DFT results

## zirconium manganese germanide Zr2Mn3Ge (P6_3/mmc, no. 194), (11-20) surface
r²SCAN results
γ_surf: 1.72 J m⁻²

## Mo-Mn-Ir compound MoMnIr6 (P-6m2, no. 187), (10-11) surface
r2SCAN+rVV10 results
γ_surf: 3.47 J m⁻²

## L10 NiPd (P4/mmm), (201) surface
GGA-PBEsol results
γ_surf: 2.10 J m⁻²

## ZrMnAs2 (P-3m1), (0001) surface
r²SCAN results
γ_surf: 0.51 J m⁻²

## Cs-Au compound CsAu (P6_3/mmc, no. 194), (10-10) surface
r²SCAN results
γ_surf: 0.09 J m⁻²

## Cu2RhIrRe2S8 (I-4), (101) surface
r²SCAN results
remark: may be polar
γ_surf: 0.99 J m⁻²

## B14Se5 (001) (Cm, no. 8)
r2SCAN+rVV10 results
remark: may be polar
γ_surf: 0.84 J m⁻²

## Li3CoH6 (C2/m), (110) surface, no spin
r²SCAN results
γ_surf: 0.43 J m⁻²

## sodium cadmium phosphide NaCdP (P4/nmm, no. 129), (103) surface
r²SCAN results
γ_surf: 0.48 J m⁻²

## lead zirconium sulfide PbZrS3 (Pnma, no. 62), (101) surface
r²SCAN results
γ_surf: 0.24 J m⁻²

## Y2Rh2IrAuHg2 (001) (Pmmm, no. 47)
r2SCAN+rVV10 results
γ_surf: 1.63 J m⁻²

## Na2Se2O7 (101) (P-1, no. 2)
r²SCAN results
γ_surf: 0.25 J m⁻²

## BaHgSnTe4 (Fdd2), (111) surface
r2SCAN+rVV10 results
γ_surf: 0.43 J m⁻²

## manganese ruthenium silicide MnRuSi (P-62m, no. 189), (10-11) surface
r²SCAN results
γ_surf: 2.11 J m⁻²

## B2S3 (010) (C2, no. 5)
r²SCAN results
γ_surf: 0.23 J m⁻²

## cobalt hydride Co7H (R-3m, no. 166), (0001) surface
GGA-PBEsol results
γ_surf: 1.60 J m⁻²